Calculations on tetragonal YSn3 (I4/mmm, tetragonal) with r²SCAN yield a minimum Sn–Sn interatomic distance of 3.14 Å and a nearest-neighbour bond length d(Y–Sn) of 3.14 Å.
With r²SCAN, we obtain for rhombohedral SrPtF6 (R-3, rhombohedral) a nearest-neighbour bond length d(Pt–F) of 1.94 Å and a nearest-neighbour bond length d(Sr–F) of 2.44 Å.
Calculations on tetragonal Ba2AuSn (P4/mmm, tetragonal) with r²SCAN yield a bulk elastic modulus of 32 GPa.
With r²SCAN, we obtain for NbCrB (Pnma) an imaginary part of the dielectric constant due to interband transitions at 3 eV of 22 and an imaginary part of the dielectric constant due to interband transitions at 5 eV of 13.
Calculations on tetragonal Ta5B2As (I4/mcm, tetragonal) with r²SCAN yield a mean Bader charge on tantalum atoms of 0.88 e, a mean Bader charge on boron atoms of -1.42 e and a mean Bader charge on arsenic atoms of -1.58 e.
Calculations on rhombohedral Ta2CSe2 (R-3m, rhombohedral) with r2SCAN+rVV10 yield a small-sphere absorption in water over the 400–700 nm range of 15 μm²/μm³ and a small-sphere absorption in water over the 700–1350 nm range of 6.3 μm²/μm³.
Calculations on monoclinic LaAgGeTe3 (P2_1/m, monoclinic) with r2SCAN+rVV10 yield a hole effective mass along the b axis of 0.39 m_0, an effective mass of holes at 19° to the c-axis of 0.61 m_0 and an effective mass of holes at 19° to the bc-plane normal of 0.91 m_0.
Calculations on Mg2ZnGa (Amm2) with r²SCAN yield a mean Mg Bader volume of 7.1 Å^3, a mean Zn Bader volume of 28.5 Å^3 and a mean Ga Bader volume of 31.0 Å^3.
With r²SCAN, we obtain for TiNiPtGa (I-4m2) an elastic constant C11 of 254 GPa, an elastic constant C12 of 150 GPa, an elastic constant C13 of 164 GPa, an elastic constant C33 of 270 GPa, an elastic constant C44 of 94.8 GPa and an elastic constant C66 of 85.7 GPa.
With r²SCAN, we obtain for monoclinic Hf2ZrPd4As4 (Pm, monoclinic) (remark: metallic, and in good metals electrons carry most of the heat) a Pugh ratio (K/G) of 2.44, a longitudinal acoustic velocity of 4.61 km s⁻¹, a shear sound velocity of 2.37 km s⁻¹, a v_m of 2.66 km s⁻¹, a Θ_D of 302 K and an amorphous limit of the lattice thermal conductivity of 0.76 W m⁻¹ K⁻¹.
Calculations on orthorhombic Mn2Ru (Cmcm, orthorhombic) with r²SCAN yield a magnetization M of 0.0 μB/atom.
With r2SCAN+rVV10, we obtain for Bi2In2Te5 (P-3m1) a reflectance at 450 nm of 67 %, a reflectance at 550 nm of 63 %, a reflectance at 633 nm of 60 % and a reflectance at 650 nm of 60 %.
With r²SCAN, we obtain for cubic CaLaPt4 (F-43m, cubic) a free-carrier plasma energy without interband screening of 4.44 eV, a lowest plasmon excitation energy of 11.93 eV, a −Re(ε)/Im(ε) at a wavelength of 633 nm of 0.07, a percentage of solar radiation absorbed by an opaque slab of 41 %, a luminous transmittance T_lum for a 10 nm thin film of 27 % and a mean interband ε″ (800–2500 nm) of 35.
Calculations on Ti2Pt9Ge (P4/mmm) with r²SCAN yield a density of states at the Fermi energy including spin-orbit interaction of 0.29 per eV per atom.
With r²SCAN, we obtain for monoclinic MgRuGa2 (P2_1/c, monoclinic) a PDOS(E_F) of ruthenium 4d orbitals per eV per atom of Ru of 0.47, a PDOS(E_F) of gallium 4s orbitals per eV per atom of Ga of 0.024 and a PDOS(E_F) of gallium 4p orbitals per eV per atom of Ga of 0.22.
With r2SCAN+U, we obtain for orthorhombic rubidium ferrate (Rb2FeO4) (Pnma, orthorhombic) a highest spin moment in any atom-centred sphere of 1.43 μB and an energy of the most stable non-altermagnetic spin configuration with respect to the most stable altermagnetic one of -0.7 meV per magnetic atom.